Ag2MgSe4Te [Cmmm]; HSE06 hybrid DFT; calculated band gap: 0.00 eV